DFT results

r2SCAN+U gives BaNbO6U in P-31c a mean electron mass of 7.80 electron masses.